ScIn$_{2}$Sb$_{2}$As (P$\bar{6}$m2, hexagonal) / r²SCAN+D3(BJ) / volume 33.8 Å³/atom
Co$_{3}$GeSi$_{2}$ (Cmmm, orthorhombic) / PET-OMat-S (machine-learned potential) / volume 11.4 Å³/atom
intermetallic Fe$_{2}$Co$_{3}$Pt (Cmmm, orthorhombic) / GGA-PBEsol / magnetic moment 1.85 μB/atom
InGa$_{3}$P$_{3}$As (Cm, monoclinic), -3% equibiaxial strain in (001) / GFN1-xTB (tight binding) / volume 22.6 Å³/atom
FeCo3S8 (R-3) / GGA-PBEsol / density of states within about 0.4 eV of the Fermi level 0.525 states/eV per atom / spin polarisation near the Fermi level 35.08 % / largest spin moment on one atom 0.655 μB
Sn$_{2}$GeSi$_{3}$N$_{8}$ (Pm, monoclinic), shear strain of +1.5% between the [010] and [100] directions / HSE06@PBE / calculated smallest direct gap 3.226 eV
tin cadmium selenide (SnCdSe$_{2}$) (P4/mmm, tetragonal), -2.4% uniaxial strain parallel to [001] / r²SCAN / volume 24.6 Å³/atom
titanium iridium oxide (TiIrO$_{4}$) (Cmmm, orthorhombic) / MACE-MPA-0 (machine-learned potential) / lowest optical phonon at the zone centre (negative if imaginary) -174.2 cm⁻¹